Formula, Symmetry, Functional, Result
Mg2PoTe, "P-6m2, #187", HSE06, calculated direct band gap 1.83 eV
ZnCr2O2Cl4, Cm, r2SCAN+rVV10, G 21 GPa; Young's modulus (Y) 52 GPa
Au3KS2, "P63mc, #186", HSEsol, calculated direct band gap 3.01 eV; density 6.91 g/cm^3
AcCmO3, "P3m1, #156", r²SCAN, density 10.39 g/cm^3; decomposition energy (negative if stable) 23 meV atom⁻¹; cohesive energy 6.69 eV/atom